Calculated properties

- rock-salt MgO, oxygen monovacancy neighboring a gallium-on-magnesium substitution, charge 0, spin 1/2, about C4v symmetry, nucleus: Mg with 5 O at 2.06 to 2.11 Å, 2.86 Å from the atom with the most spin, mean of 4 alike: r2SCAN on HSE06 geometries e²qQ/h for ²⁵Mg 3.90 MHz, Voronoi atomic spin population ρ 0.054 electrons